DFT results

compound	method	remark	segregation energy from the Ag lattice interior, most stable bulk site as reference (negative = stable segregation) [eV]
Ni migration along the Σ5 (310)[001] symmetric tilt grain boundary in fcc Ag	PBEsol	the same calculation in r2SCAN missed its lab check	-0.28